First-principles data

Formula; Symmetry; System; Method; Formation energy [eV atom⁻¹]
MgMnN2; R-3m; -; r2SCAN meta-GGA; -0.85
ZrTa2B6; P6/mmm; -; r2SCAN meta-GGA; -0.82
AgHg2GaTe4; I-42m; -; r2SCAN+rVV10; -0.23
LaNiGe3; I4mm; -; r2SCAN meta-GGA; -0.64
CaFe4B4; P4_2/n; -; r2SCAN meta-GGA; -0.26
CrZrSe4; P3m1; -; r2SCAN+rVV10; -0.97
Ca4MgGa8O17; P1; NSP calculation; r2SCAN+U; -2.58
Ba2O(OH)2; C2/m; -; r2SCAN meta-GGA; -2.15